DFT results

PBEsol gives TaRuO4 (space group Cmmm) a magnetic moment of 0.07 μ_B/atom.